DFT results

rhombohedral Te2As2Se (R-3m) | SCAN (remark: doubtful: it includes the strain energy of another functional's geometry) | formation energy -0.05 eV per atom
tetragonal LaCuAl3 (I4mm) | optB88-vdW | formation energy -0.53 eV per atom